ordered CdTe0.25Se0.25S0.5 (I-42m, No. 121) by r2SCAN+rVV10 -> heat of formation -0.68 eV/atom
InTe3 (P-3m1, No. 164) by r2SCAN+rVV10 -> heat of formation -0.15 eV/atom
MgMo3B8 (Fmmm, No. 69) by DFT-r2SCAN -> heat of formation -0.33 eV/atom
CoIr2 (P6_3/mmc, No. 194) by DFT-r2SCAN -> heat of formation 0.01 eV/atom
RbTl3V2O7 (P-3m1, No. 164) by DFT-r2SCAN -> heat of formation -2.04 eV/atom
AgAu6Sc7O14 (P-1) by DFT-r2SCAN -> heat of formation -2.45 eV/atom
LiGaSe2 (Pmc21) by r2SCAN+rVV10 -> heat of formation -1.03 eV/atom
CuS4O13 (P-1, No. 2) by r2SCAN+U+rVV10 -> heat of formation -1.25 eV/atom
Hf3CBi2N (R3m, No. 160) by DFT-r2SCAN -> heat of formation -0.94 eV/atom
AlSbO4 (Cmmm, No. 65) by DFT-r2SCAN -> heat of formation -2.31 eV/atom
Cu3PS4 (Pmn21) by DFT-r2SCAN -> heat of formation -0.38 eV/atom
NbAs (I41md) by DFT-r2SCAN -> heat of formation -0.79 eV/atom
Ti5Ta3Al2B4C4 (P63/mmc) by DFT-r2SCAN -> heat of formation -0.86 eV/atom
Nd7O8Te2 (I4mm, No. 107) by r2SCAN+D4 -> heat of formation -3.22 eV/atom
Co21PdAl17Te2 (I4mm, No. 107) by DFT-r2SCAN -> heat of formation -0.43 eV/atom
CuPt-ordered In0.5Ga0.5P (R3m, No. 160) by r2SCANh -> heat of formation -0.43 eV/atom
Ti4N5 (I4/m) by DFT-r2SCAN -> heat of formation -1.73 eV/atom
Y5AlTe4 (C2/m, No. 12) by DFT-r2SCAN -> heat of formation -1.34 eV/atom
Mg4As2Se (Fd-3m, No. 227) by DFT-r2SCAN -> heat of formation -0.91 eV/atom
Cu3VO4 (I-42m) by DFT-PBEsol -> heat of formation -1.21 eV/atom
ordered ZnTe0.25Se0.25S0.5 (I-4, No. 82) by DFT-r2SCAN -> heat of formation -0.81 eV/atom
Lu6Fe4Pd5 (Cmmm) by DFT-r2SCAN -> heat of formation -0.52 eV/atom
BiScO4 (P-1, No. 2) by r2SCAN+rVV10 -> heat of formation -2.20 eV/atom
Na3AgO2 (Ibam) by DFT-HSE06 -> heat of formation -1.01 eV/atom
Ta5C4 (I4/mmm, No. 139) by DFT-r2SCAN -> heat of formation -0.63 eV/atom
CsPt2Ge2 (Fmmm, No. 69) by DFT-r2SCAN -> heat of formation -0.51 eV/atom
Nb2CoAl3 (R-3m, No. 166) by DFT-r2SCAN -> heat of formation -0.46 eV/atom
Nb2Ni8TlBi2 (I4/mmm, No. 139) by DFT-r2SCAN -> heat of formation -0.15 eV/atom
Ti8Si3N10 (R3m, No. 160) by DFT-r2SCAN -> heat of formation -1.62 eV/atom
Ac4Be3O9 (I2_13, No. 199) by DFT-r2SCAN -> heat of formation -3.23 eV/atom
MgGeWN4 (R3, No. 146) by DFT-r2SCAN -> heat of formation -0.56 eV/atom
KAu3Te4 (Pm-3n, No. 223) by DFT-r2SCAN -> heat of formation -0.18 eV/atom